Relaxed structures from a DFT study of interstitial N at the Si core of the basal 30° Shockley partial in SiC (P63mc)

They can include metastable forms and reference structures, such as a clean host or a free molecule. Learned potentials proposed many of the starting structures, and made any amorphous part.

The defect in the dipole's cell (C448NSi448, charge -1), relaxed in r2SCAN:
897
Lattice="19.1785 -20.1684 -0.681 18.2296 20.1684 0.7312 0 0 12.3107" pbc="T T T"
C 20.702 -0.315 0.027
Si 17.143 0.31 0.042
Si 20.811 -2.202 0.146
C 15.391 -0.33 0.095
Si 11.867 0.265 0.051
C 17.278 -17.956 0.182
Si 20.838 -17.333 0.189
C 20.89 -15.443 0.244
C 20.89 -5.359 0.25
Si 19.101 -4.73 0.236
C 24.382 -2.853 0.206
C 19.043 -2.836 0.169
Si 15.488 -2.219 0.2
C 25.811 -0.39 0.174
C 15.559 -15.432 0.275
Si 19.116 -14.809 0.253
C 19.143 -12.914 0.286
C 24.503 -12.928 0.314
Si 15.587 -12.287 0.319
Si 20.926 -12.291 0.289
C 15.593 -10.402 0.323
C 20.931 -10.401 0.304
Si 17.369 -9.772 0.302
Si 22.712 -9.766 0.326
C 17.36 -7.879 0.287
C 22.702 -7.869 0.323
Si 15.581 -7.26 0.301
Si 20.916 -7.247 0.288
C 15.559 -5.375 0.276
Si 13.779 -4.755 0.315
Si 24.448 -4.721 0.289
C 13.738 -2.862 0.28
Si 10.248 -2.318 0.339
Si 26.16 -2.197 0.274
C 13.81 -12.899 0.358
C 10.258 -10.389 0.426
C 26.288 -10.405 0.387
Si 12.037 -9.773 0.374
C 12.032 -7.891 0.356
Si 10.252 -7.286 0.417
Si 26.281 -7.21 0.397
C 10.248 -5.413 0.422
C 26.27 -5.302 0.369
Si 28.07 -9.765 0.453
C 28.064 -7.855 0.479
Si 8.477 -4.786 0.496
Si 29.882 -4.683 0.543
C 8.485 -2.907 0.536
C 31.665 -5.342 0.595
C 29.928 -2.785 0.6
Si 4.998 -2.223 0.649
Si 8.667 0.248 0.592
C 3.22 -2.846 0.663
Si 31.747 -2.178 0.686
C 5.076 -0.328 0.747
N 27.147 0.033 0.686
C 31.898 -0.289 0.832
Si 3.327 0.312 0.774
Si 35.429 0.322 0.831
Si 30.151 0.361 0.867
C 3.428 2.202 0.87
Si 7.052 2.787 0.938
Si 33.746 2.847 0.948
C 8.848 2.114 0.991
C 30.236 2.254 1.006
C 7.092 4.684 0.996
Si 5.305 5.338 0.963
Si 7.112 7.861 1.042
Si 28.511 2.965 1.122
Si 10.699 5.298 1.124
Si 32.023 5.377 1.059
C 10.69 7.213 1.126
C 28.504 4.831 1.165
Si 26.721 5.414 1.244
C 26.714 7.297 1.234
Si 12.473 7.856 1.208
Si 28.492 7.904 1.172
C 12.464 9.756 1.218
Si 24.927 10.396 1.228
C 24.928 12.279 1.223
Si 12.467 12.931 1.248
C 24.988 2.237 1.324
C 12.498 4.685 1.262
C 23.183 4.75 1.33
Si 16.079 5.35 1.333
C 16.053 7.247 1.287
C 21.385 7.263 1.315
Si 17.829 7.876 1.308
Si 23.158 7.891 1.288
C 17.818 9.765 1.295
C 23.15 9.774 1.268
Si 14.247 10.393 1.263
Si 19.597 10.398 1.294
C 14.25 12.295 1.282
C 19.603 12.292 1.3
Si 17.826 12.916 1.308
Si 23.158 12.906 1.27
C 17.851 14.805 1.337
C 23.173 14.79 1.3
Si 16.078 15.441 1.336
Si 21.409 15.43 1.336
C 14.339 2.19 1.43
C 19.703 2.214 1.441
Si 12.525 2.787 1.359
Si 17.918 2.835 1.437
Si 23.222 2.86 1.382
C 17.866 4.726 1.366
Si 21.408 5.369 1.35
C 16.133 17.335 1.395
Si 17.922 17.964 1.413
C 18.01 19.859 1.49
C 18.051 -0.323 1.587
C 23.244 -0.317 1.597
Si 14.45 0.299 1.608
Si 19.801 0.317 1.552
Si 24.938 0.343 1.57
C 19.937 -17.959 1.714
Si 18.172 -17.328 1.73
C 16.386 -2.847 1.739
C 21.702 -2.836 1.715
Si 18.144 -2.211 1.696
Si 23.473 -2.2 1.712
C 12.66 -0.351 1.699
C 18.221 -15.438 1.785
Si 16.451 -14.804 1.814
Si 21.795 -14.816 1.793
C 16.475 -12.911 1.848
C 21.82 -12.918 1.826
Si 18.254 -12.29 1.83
C 18.26 -10.402 1.839
Si 20.038 -9.769 1.84
C 14.693 -7.879 1.848
C 20.028 -7.875 1.829
Si 18.246 -7.253 1.82
C 18.22 -5.367 1.787
C 23.566 -5.353 1.835
Si 16.438 -4.739 1.798
Si 21.769 -4.726 1.787
Si 12.825 -2.234 1.811
Si 12.927 -12.274 1.909
Si 23.607 -12.295 1.851
C 12.929 -10.395 1.903
C 23.609 -10.4 1.872
Si 14.703 -9.77 1.865
Si 25.393 -9.761 1.917
C 25.384 -7.853 1.926
Si 12.912 -7.266 1.884
Si 23.591 -7.24 1.87
C 12.892 -5.379 1.869
Si 11.112 -4.758 1.945
Si 27.175 -4.666 1.928
C 27.176 -2.759 1.859
Si 9.364 -9.775 1.973
C 9.361 -7.898 1.962
Si 7.588 -7.278 2.022
Si 28.962 -7.22 2.036
C 7.597 -5.401 2.045
C 11.064 -2.832 1.953
C 28.968 -5.318 2.052
Si 5.837 -4.751 2.105
Si 7.664 -2.26 2.117
Si 29.015 -2.142 2.125
Si 32.575 -4.716 2.156
C 5.876 -2.857 2.162
C 32.631 -2.821 2.221
Si 2.348 -2.209 2.213
C 7.828 -0.368 2.196
Si 34.429 -2.198 2.261
C 2.424 -0.314 2.29
Si 0.672 0.319 2.311
Si 6.027 0.286 2.276
Si 27.524 0.461 2.314
C 29.219 -0.263 2.394
C 34.53 -0.304 2.359
Si 32.768 0.332 2.388
C 6.128 2.174 2.443
Si 4.346 2.819 2.426
C 32.858 2.223 2.484
Si 31.104 2.864 2.548
C 4.397 4.712 2.485
Si 9.782 2.728 2.622
C 9.792 4.646 2.627
C 31.135 4.756 2.604
Si 8.002 5.31 2.56
C 8.009 7.221 2.586
C 27.606 2.305 2.651
Si 29.377 5.418 2.688
C 29.382 7.299 2.702
Si 9.793 7.851 2.655
C 9.786 9.756 2.682
Si 11.568 10.396 2.747
Si 25.85 2.899 2.823
C 25.831 4.781 2.8
Si 13.396 5.33 2.804
C 13.375 7.232 2.763
C 24.046 7.278 2.825
Si 15.155 7.868 2.814
Si 25.821 7.899 2.778
C 15.143 9.761 2.808
C 20.486 9.769 2.832
C 25.816 9.776 2.759
Si 16.925 10.395 2.831
Si 22.263 10.399 2.811
C 11.567 12.302 2.772
C 16.93 12.292 2.842
C 22.267 12.289 2.811
Si 15.15 12.919 2.83
Si 20.495 12.913 2.839
C 11.607 2.136 2.901
C 22.346 2.227 2.948
C 15.191 4.714 2.873
C 20.526 4.736 2.902
Si 18.747 5.36 2.897
Si 24.059 5.389 2.851
C 18.721 7.255 2.855
Si 20.495 7.882 2.85
C 15.175 14.81 2.859
C 20.516 14.8 2.869
Si 18.748 15.435 2.886
C 18.796 17.329 2.941
C 17.035 2.206 2.986
Si 15.239 2.824 2.958
Si 20.573 2.846 2.967
C 15.398 -0.334 3.139
C 20.659 -0.317 3.128
C 25.993 -0.262 3.081
Si 17.144 0.31 3.101
Si 22.395 0.329 3.099
Si 20.797 -2.204 3.233
C 17.278 -17.955 3.259
Si 20.841 -17.333 3.264
C 20.892 -15.443 3.321
Si 19.118 -14.808 3.329
C 20.886 -5.36 3.333
Si 19.097 -4.732 3.317
C 13.738 -2.867 3.337
C 19.033 -2.839 3.253
C 24.42 -2.804 3.285
Si 15.487 -2.223 3.265
Si 26.206 -2.132 3.316
Si 11.792 0.255 3.3
C 15.561 -15.43 3.352
C 13.812 -12.9 3.434
C 19.144 -12.913 3.363
C 24.501 -12.925 3.392
Si 15.588 -12.286 3.395
Si 20.927 -12.291 3.367
C 15.593 -10.402 3.397
C 20.931 -10.401 3.381
Si 12.036 -9.774 3.449
Si 17.369 -9.772 3.379
Si 22.712 -9.767 3.405
C 12.032 -7.891 3.433
C 17.36 -7.88 3.364
C 22.7 -7.871 3.404
Si 15.581 -7.261 3.378
Si 20.914 -7.248 3.369
C 15.559 -5.376 3.35
Si 13.78 -4.758 3.387
Si 24.465 -4.701 3.369
C 10.256 -10.388 3.503
C 26.287 -10.405 3.465
Si 28.07 -9.767 3.531
Si 10.252 -7.287 3.485
Si 26.278 -7.216 3.478
C 10.246 -5.415 3.493
C 26.269 -5.315 3.453
C 28.064 -7.857 3.557
Si 8.475 -4.791 3.585
Si 29.883 -4.688 3.622
C 8.473 -2.918 3.647
Si 10.227 -2.317 3.599
C 31.666 -5.345 3.672
C 3.221 -2.845 3.734
C 29.921 -2.789 3.679
Si 5 -2.223 3.718
Si 31.736 -2.181 3.762
C 5.086 -0.328 3.79
Si 3.333 0.311 3.83
Si 8.594 0.262 3.842
C 31.844 -0.288 3.908
Si 35.428 0.323 3.905
C 3.432 2.201 3.944
Si 30.074 0.36 3.964
Si 7.038 2.803 4.023
Si 33.746 2.849 4.024
Si 5.301 5.343 4.041
C 8.813 2.138 4.087
C 30.204 2.245 4.083
C 7.084 4.694 4.075
Si 32.024 5.377 4.134
Si 7.112 7.861 4.12
C 10.218 -0.507 4.162
Si 28.459 2.895 4.19
C 28.484 4.784 4.226
Si 10.701 5.298 4.199
C 10.691 7.212 4.202
Si 28.489 7.905 4.246
C 12.504 4.689 4.334
Si 26.714 5.405 4.317
C 26.712 7.29 4.309
Si 12.473 7.855 4.286
C 12.464 9.755 4.295
C 23.15 9.774 4.344
Si 14.247 10.393 4.341
Si 24.927 10.397 4.305
C 24.928 12.281 4.3
Si 12.468 12.929 4.326
Si 23.158 12.907 4.345
C 24.988 2.258 4.401
Si 12.538 2.797 4.431
C 17.863 4.726 4.445
C 23.181 4.753 4.407
Si 16.077 5.349 4.412
Si 21.406 5.371 4.428
C 16.052 7.246 4.365
C 21.385 7.264 4.392
Si 17.829 7.876 4.386
Si 23.157 7.892 4.365
C 17.817 9.765 4.372
Si 19.597 10.397 4.372
C 14.25 12.294 4.36
C 19.603 12.291 4.378
Si 17.826 12.915 4.386
C 17.852 14.804 4.415
C 23.174 14.791 4.373
Si 16.079 15.44 4.413
Si 21.409 15.43 4.411
C 14.357 2.192 4.503
C 19.696 2.215 4.523
Si 17.913 2.835 4.517
Si 23.22 2.862 4.461
C 16.134 17.334 4.471
Si 17.923 17.964 4.49
C 23.334 -0.292 4.628
Si 19.774 0.318 4.641
Si 25.089 0.364 4.554
C 18.009 19.859 4.568
C 18.022 -0.322 4.673
Si 14.535 0.298 4.671
C 19.941 -17.96 4.79
Si 18.175 -17.328 4.804
C 16.373 -2.844 4.819
C 21.717 -2.825 4.788
Si 18.132 -2.21 4.777
Si 23.489 -2.177 4.786
C 12.846 -0.366 4.757
C 18.223 -15.438 4.862
Si 16.453 -14.802 4.89
Si 21.792 -14.812 4.872
C 16.475 -12.908 4.925
C 21.819 -12.915 4.904
Si 18.254 -12.289 4.908
Si 23.607 -12.295 4.929
C 18.26 -10.401 4.917
Si 14.707 -9.776 4.942
Si 20.038 -9.769 4.918
C 14.704 -7.892 4.926
C 20.026 -7.875 4.908
Si 18.243 -7.253 4.899
Si 23.593 -7.234 4.946
C 12.925 -5.418 4.947
C 18.215 -5.366 4.866
C 23.572 -5.343 4.908
Si 16.431 -4.738 4.877
Si 21.775 -4.72 4.864
C 27.183 -2.738 4.919
Si 12.871 -2.261 4.886
Si 12.925 -12.274 4.982
C 12.928 -10.394 4.98
C 23.609 -10.401 4.95
Si 9.365 -9.77 5.05
Si 25.392 -9.762 4.996
C 9.364 -7.889 5.039
C 25.383 -7.854 5.006
Si 12.929 -7.285 4.961
Si 11.152 -4.838 5.019
Si 27.179 -4.659 4.995
C 11.165 -3.008 5.022
Si 7.587 -7.279 5.101
Si 28.962 -7.221 5.113
C 7.589 -5.406 5.125
C 28.968 -5.319 5.13
Si 5.827 -4.757 5.183
Si 32.578 -4.718 5.232
C 5.843 -2.871 5.242
Si 7.601 -2.252 5.199
Si 29.011 -2.14 5.216
C 32.634 -2.823 5.291
Si 2.356 -2.21 5.29
Si 34.431 -2.198 5.333
C 7.615 -0.358 5.296
C 2.445 -0.314 5.365
C 34.527 -0.303 5.424
Si 0.683 0.318 5.384
Si 5.93 0.303 5.367
Si 32.766 0.334 5.447
C 29.15 -0.256 5.491
C 6.103 2.188 5.524
Si 4.336 2.831 5.507
C 32.851 2.225 5.553
Si 31.094 2.865 5.616
C 4.391 4.72 5.563
Si 8.004 5.311 5.637
Si 9.801 2.741 5.689
C 9.798 4.653 5.704
C 31.132 4.756 5.674
Si 29.371 5.411 5.746
C 8.009 7.221 5.664
Si 9.793 7.851 5.733
C 27.585 2.366 5.757
C 13.374 7.23 5.842
C 29.38 7.294 5.768
C 9.787 9.755 5.76
C 25.817 9.778 5.835
Si 11.568 10.395 5.825
C 10.244 -0.515 5.902
Si 25.835 2.921 5.905
C 25.824 4.796 5.88
Si 13.394 5.327 5.885
Si 24.054 5.395 5.93
C 18.722 7.255 5.932
C 24.044 7.282 5.902
Si 15.154 7.866 5.892
Si 20.496 7.882 5.928
Si 25.821 7.9 5.854
C 15.143 9.76 5.886
C 20.486 9.77 5.91
Si 16.925 10.394 5.909
Si 22.263 10.4 5.889
C 11.567 12.302 5.85
C 16.93 12.291 5.92
C 22.268 12.29 5.889
Si 15.15 12.917 5.908
Si 20.495 12.914 5.917
C 15.176 14.809 5.936
C 20.518 14.801 5.946
C 11.638 2.155 5.961
C 22.353 2.228 6.025
Si 15.236 2.823 6.04
Si 20.578 2.845 6.045
C 15.19 4.714 5.955
C 20.528 4.735 5.98
Si 18.748 5.36 5.975
Si 18.75 15.436 5.963
C 18.801 17.33 6.018
C 25.936 -0.288 6.076
Si 22.436 0.331 6.148
C 17.033 2.207 6.071
C 20.687 -0.314 6.187
Si 11.867 0.265 6.207
Si 17.14 0.311 6.204
Si 27.583 0.553 6.187
C 17.279 -17.954 6.33
Si 20.839 -17.333 6.344
C 19.04 -2.836 6.325
Si 20.806 -2.201 6.306
C 15.389 -0.33 6.254
C 15.561 -15.428 6.424
C 20.891 -15.442 6.399
Si 19.117 -14.808 6.408
C 19.143 -12.913 6.442
Si 20.927 -12.29 6.445
C 17.36 -7.879 6.443
Si 20.915 -7.246 6.446
C 15.558 -5.375 6.432
C 20.889 -5.357 6.408
Si 19.099 -4.73 6.393
Si 24.466 -4.698 6.447
C 13.737 -2.862 6.436
C 24.422 -2.805 6.36
Si 15.486 -2.219 6.357
Si 26.201 -2.134 6.378
C 13.812 -12.896 6.508
C 24.503 -12.929 6.469
Si 15.588 -12.285 6.472
C 15.594 -10.4 6.478
C 20.932 -10.4 6.459
C 26.288 -10.405 6.544
Si 12.037 -9.772 6.528
Si 17.369 -9.771 6.457
Si 22.713 -9.765 6.482
C 12.032 -7.89 6.511
C 22.702 -7.866 6.48
Si 15.581 -7.26 6.456
C 26.274 -5.304 6.527
Si 13.779 -4.755 6.47
Si 10.248 -2.318 6.494
C 10.257 -10.387 6.577
Si 28.07 -9.766 6.609
C 28.065 -7.855 6.635
Si 10.252 -7.286 6.572
Si 26.281 -7.211 6.555
C 10.247 -5.413 6.578
C 31.671 -5.348 6.749
Si 8.477 -4.786 6.652
Si 29.89 -4.693 6.698
C 8.485 -2.907 6.691
Si 8.667 0.247 6.748
C 3.22 -2.846 6.818
C 29.938 -2.798 6.75
Si 4.998 -2.223 6.804
Si 31.751 -2.185 6.834
C 5.076 -0.328 6.902
Si 3.328 0.312 6.929
C 31.884 -0.291 6.97
Si 30.134 0.349 7.037
Si 35.433 0.323 6.972
C 3.429 2.202 7.025
C 8.848 2.114 7.146
Si 7.052 2.787 7.093
Si 33.748 2.851 7.093
Si 5.305 5.338 7.118
C 30.208 2.249 7.155
C 7.092 4.684 7.151
Si 32.025 5.383 7.205
Si 7.112 7.861 7.198
Si 28.477 2.964 7.273
C 28.497 4.83 7.304
Si 10.699 5.298 7.28
C 10.69 7.212 7.282
Si 28.49 7.908 7.318
C 12.498 4.685 7.418
Si 26.715 5.417 7.395
C 16.053 7.246 7.443
C 26.712 7.298 7.387
Si 12.473 7.855 7.364
Si 23.157 7.893 7.444
C 12.464 9.755 7.373
C 23.15 9.775 7.423
Si 14.248 10.392 7.419
Si 24.927 10.397 7.383
C 14.252 12.292 7.437
C 24.928 12.28 7.378
Si 12.47 12.927 7.403
Si 23.158 12.906 7.425
C 24.997 2.244 7.479
Si 12.525 2.787 7.515
Si 23.229 2.857 7.543
C 17.867 4.726 7.522
C 23.184 4.75 7.486
Si 16.08 5.35 7.49
Si 21.409 5.368 7.507
C 21.385 7.263 7.47
Si 17.83 7.875 7.464
C 17.818 9.765 7.45
Si 19.597 10.397 7.45
C 19.603 12.291 7.455
Si 17.827 12.915 7.463
C 17.852 14.805 7.492
C 23.173 14.79 7.456
Si 16.079 15.44 7.489
Si 21.409 15.43 7.491
C 16.135 17.334 7.545
Si 25.054 0.333 7.607
C 14.339 2.191 7.586
C 19.708 2.215 7.602
Si 17.921 2.836 7.596
Si 17.924 17.964 7.565
C 18.013 19.859 7.638
C 18.057 -0.321 7.748
C 23.319 -0.301 7.701
Si 19.811 0.318 7.717
Si 14.449 0.299 7.765
C 19.936 -17.959 7.867
Si 18.171 -17.328 7.882
C 18.22 -15.438 7.939
Si 21.795 -14.816 7.949
C 18.22 -5.366 7.943
Si 21.776 -4.719 7.941
C 16.388 -2.846 7.895
C 21.719 -2.826 7.864
Si 18.146 -2.21 7.854
Si 23.494 -2.182 7.866
C 12.659 -0.351 7.856
Si 16.45 -14.803 7.967
C 16.474 -12.91 8.003
C 21.821 -12.917 7.982
Si 18.253 -12.289 7.985
Si 23.608 -12.295 8.006
C 18.26 -10.402 7.994
C 23.61 -10.399 8.026
Si 14.704 -9.768 8.02
Si 20.038 -9.769 7.995
C 14.694 -7.878 8.004
C 20.027 -7.874 7.985
Si 12.912 -7.265 8.039
Si 18.246 -7.253 7.976
Si 23.593 -7.232 8.023
C 12.892 -5.378 8.025
C 23.574 -5.341 7.985
Si 16.438 -4.738 7.953
C 27.209 -2.729 7.987
Si 12.825 -2.234 7.967
Si 12.93 -12.267 8.059
C 12.931 -10.39 8.058
Si 9.365 -9.775 8.128
Si 25.393 -9.759 8.074
C 9.362 -7.898 8.117
C 25.385 -7.848 8.084
Si 11.111 -4.758 8.101
Si 27.189 -4.651 8.069
C 11.064 -2.832 8.108
Si 7.589 -7.278 8.177
Si 28.964 -7.22 8.191
C 7.596 -5.401 8.201
C 28.975 -5.319 8.207
Si 5.837 -4.752 8.26
Si 32.579 -4.719 8.31
C 5.875 -2.857 8.318
Si 7.664 -2.26 8.273
Si 29.057 -2.152 8.297
C 32.638 -2.824 8.369
Si 2.348 -2.209 8.368
Si 34.436 -2.198 8.41
C 7.827 -0.368 8.351
C 2.424 -0.314 8.444
Si 6.027 0.286 8.431
C 34.551 -0.304 8.495
Si 0.671 0.319 8.463
Si 32.801 0.336 8.516
C 29.301 -0.29 8.589
Si 27.631 0.545 8.612
C 6.127 2.174 8.599
C 32.864 2.229 8.623
Si 4.346 2.819 8.582
C 4.397 4.712 8.641
Si 31.111 2.879 8.685
C 31.139 4.768 8.746
Si 8.002 5.31 8.715
C 8.009 7.221 8.742
C 27.629 2.395 8.842
Si 9.782 2.728 8.777
C 9.792 4.646 8.783
Si 29.385 5.443 8.821
C 29.385 7.315 8.844
Si 9.793 7.852 8.81
C 9.787 9.756 8.837
C 13.376 7.232 8.919
Si 25.82 7.901 8.933
C 25.816 9.777 8.913
Si 11.569 10.396 8.903
C 11.568 12.302 8.928
Si 25.861 2.912 8.984
C 15.192 4.714 9.029
C 25.833 4.793 8.955
Si 13.397 5.33 8.959
Si 24.061 5.391 9.008
C 18.723 7.254 9.011
C 24.046 7.28 8.98
Si 15.155 7.867 8.97
Si 20.497 7.881 9.007
C 15.144 9.76 8.964
C 20.487 9.769 8.988
Si 16.926 10.395 8.986
Si 22.263 10.399 8.967
C 16.931 12.291 8.998
C 22.267 12.289 8.967
Si 15.151 12.917 8.985
Si 20.495 12.913 8.995
C 15.178 14.809 9.014
C 20.516 14.801 9.024
Si 18.748 15.436 9.041
C 26.004 -0.289 9.091
C 11.607 2.137 9.057
C 17.036 2.206 9.142
C 22.368 2.224 9.107
Si 15.24 2.824 9.114
Si 20.588 2.841 9.125
C 20.532 4.732 9.059
Si 18.751 5.358 9.054
C 18.795 17.33 9.096
Si 22.481 0.325 9.25
C 15.4 -0.334 9.296
C 20.713 -0.311 9.277
Si 17.148 0.31 9.258
C 17.279 -17.955 9.411
Si 20.839 -17.334 9.42
C 19.045 -2.834 9.405
C 24.434 -2.8 9.433
Si 15.488 -2.222 9.421
Si 20.814 -2.199 9.386
Si 26.217 -2.116 9.44
C 15.559 -15.43 9.505
C 20.891 -15.443 9.477
Si 19.116 -14.81 9.485
C 19.143 -12.914 9.519
C 24.501 -12.925 9.547
Si 15.587 -12.285 9.55
Si 20.926 -12.291 9.522
C 20.931 -10.402 9.536
Si 17.37 -9.771 9.534
C 17.36 -7.879 9.519
Si 15.582 -7.26 9.533
Si 20.915 -7.246 9.523
C 15.56 -5.375 9.506
C 20.889 -5.357 9.485
Si 13.781 -4.757 9.543
Si 19.101 -4.728 9.471
Si 24.471 -4.693 9.523
C 13.739 -2.866 9.492
Si 11.791 0.255 9.456
C 13.81 -12.896 9.588
C 15.594 -10.401 9.553
C 26.288 -10.405 9.62
Si 12.038 -9.772 9.604
Si 22.712 -9.767 9.558
C 12.033 -7.89 9.589
C 22.7 -7.871 9.554
Si 10.252 -7.287 9.641
Si 26.283 -7.205 9.633
C 10.246 -5.416 9.648
C 26.28 -5.293 9.604
C 10.258 -10.387 9.658
Si 28.07 -9.764 9.686
C 28.065 -7.853 9.712
Si 8.475 -4.792 9.74
C 31.672 -5.348 9.828
Si 29.891 -4.691 9.781
C 8.473 -2.918 9.802
C 29.943 -2.803 9.841
Si 10.227 -2.317 9.755
C 3.22 -2.845 9.89
Si 4.999 -2.223 9.874
Si 31.759 -2.18 9.914
C 5.084 -0.328 9.946
C 31.948 -0.29 10.038
Si 3.331 0.311 9.986
Si 8.594 0.262 9.997
Si 35.432 0.322 10.058
Si 30.22 0.364 10.083
C 3.43 2.201 10.1
C 8.813 2.138 10.242
C 30.242 2.267 10.219
Si 7.037 2.803 10.178
Si 33.748 2.849 10.175
C 7.084 4.694 10.231
Si 5.301 5.343 10.197
C 10.217 -0.507 10.318
Si 28.518 3.006 10.334
Si 32.024 5.382 10.286
Si 7.112 7.861 10.275
C 28.513 4.86 10.368
Si 10.701 5.298 10.354
C 10.691 7.213 10.358
Si 12.473 7.855 10.441
Si 28.492 7.907 10.4
C 12.504 4.689 10.489
Si 26.721 5.418 10.472
C 16.053 7.246 10.521
C 21.387 7.261 10.548
C 26.712 7.299 10.465
Si 17.83 7.875 10.542
Si 23.158 7.892 10.521
C 12.464 9.755 10.451
C 17.818 9.765 10.528
C 23.151 9.774 10.501
Si 14.248 10.392 10.496
Si 19.597 10.397 10.528
Si 24.928 10.397 10.46
C 14.252 12.293 10.515
C 19.603 12.291 10.534
C 24.929 12.281 10.455
Si 12.47 12.928 10.481
Si 17.826 12.915 10.541
Si 23.158 12.907 10.501
C 23.173 14.791 10.529
C 25.03 2.261 10.557
Si 12.538 2.797 10.586
Si 23.25 2.849 10.621
C 17.866 4.724 10.6
C 23.192 4.747 10.565
Si 16.078 5.348 10.567
Si 21.414 5.366 10.584
C 17.852 14.805 10.571
Si 16.079 15.441 10.568
Si 21.409 15.43 10.566
C 16.133 17.336 10.626
Si 17.923 17.964 10.645
Si 25.293 0.369 10.734
C 14.356 2.192 10.658
C 19.703 2.212 10.676
Si 17.918 2.833 10.671
C 18.012 19.859 10.723
C 18.038 -0.32 10.823
C 23.431 -0.287 10.797
Si 14.535 0.298 10.826
Si 19.799 0.315 10.788
C 19.939 -17.96 10.946
C 21.728 -2.822 10.939
Si 18.139 -2.209 10.93
Si 23.51 -2.173 10.941
C 12.845 -0.366 10.911
Si 18.172 -17.33 10.962
C 18.22 -15.439 11.018
Si 16.449 -14.804 11.047
Si 21.791 -14.812 11.027
C 18.217 -5.365 11.02
Si 16.433 -4.737 11.031
Si 21.781 -4.718 11.016
C 16.377 -2.842 10.973
Si 12.871 -2.261 11.041
C 16.473 -12.91 11.081
C 21.819 -12.915 11.059
Si 12.928 -12.27 11.141
Si 18.253 -12.29 11.063
Si 23.607 -12.295 11.084
C 12.93 -10.392 11.136
C 18.259 -10.402 11.072
C 23.61 -10.4 11.104
Si 14.708 -9.775 11.098
Si 20.038 -9.77 11.072
Si 25.393 -9.76 11.15
C 14.705 -7.892 11.081
C 20.026 -7.875 11.062
Si 12.929 -7.285 11.117
Si 18.244 -7.253 11.053
Si 23.592 -7.24 11.096
C 12.925 -5.418 11.102
C 23.572 -5.355 11.053
C 27.187 -2.683 11.088
Si 9.367 -9.772 11.207
C 9.364 -7.89 11.195
C 25.385 -7.851 11.158
Si 11.152 -4.838 11.175
Si 27.183 -4.633 11.153
C 11.165 -3.008 11.178
Si 7.587 -7.28 11.257
Si 28.96 -7.216 11.269
C 7.589 -5.406 11.281
C 28.967 -5.312 11.286
Si 5.827 -4.757 11.338
Si 32.578 -4.716 11.39
C 5.843 -2.871 11.397
Si 7.601 -2.252 11.354
Si 2.355 -2.209 11.446
Si 29.044 -2.101 11.365
C 32.636 -2.821 11.453
Si 34.434 -2.198 11.493
C 7.615 -0.358 11.451
C 2.442 -0.314 11.522
Si 0.679 0.317 11.543
Si 5.929 0.303 11.523
Si 27.747 0.65 11.513
C 34.545 -0.304 11.588
C 29.386 -0.242 11.578
Si 32.792 0.333 11.613
C 6.103 2.188 11.679
C 32.865 2.225 11.711
Si 4.335 2.831 11.662
C 4.39 4.72 11.719
Si 9.801 2.741 11.845
Si 31.112 2.871 11.771
C 31.137 4.761 11.832
Si 8.004 5.311 11.792
C 8.009 7.222 11.819
C 27.686 2.474 11.89
C 9.798 4.653 11.859
Si 29.381 5.429 11.913
C 29.383 7.306 11.931
Si 9.793 7.851 11.888
C 9.787 9.756 11.915
C 25.836 4.794 12.04
Si 13.395 5.327 12.04
C 13.374 7.23 11.997
Si 15.154 7.866 12.047
Si 25.822 7.901 12.012
C 15.143 9.76 12.042
C 25.817 9.779 11.992
Si 11.568 10.397 11.98
Si 22.264 10.4 12.044
C 11.566 12.305 12.005
C 22.268 12.29 12.045
C 10.243 -0.515 12.057
C 11.637 2.155 12.116
Si 25.889 2.913 12.056
C 15.19 4.713 12.109
C 20.531 4.733 12.134
Si 18.75 5.358 12.13
Si 24.063 5.391 12.085
C 18.723 7.254 12.088
C 24.047 7.281 12.058
Si 20.497 7.881 12.083
C 20.487 9.769 12.065
Si 16.925 10.395 12.064
C 16.93 12.292 12.076
Si 15.15 12.919 12.063
Si 20.495 12.914 12.072
C 15.176 14.81 12.093
C 20.518 14.802 12.102
Si 18.749 15.436 12.119
C 17.033 2.206 12.223
C 22.36 2.223 12.176
Si 15.236 2.823 12.194
Si 20.583 2.841 12.197
C 18.799 17.331 12.174
Si 22.464 0.325 12.292
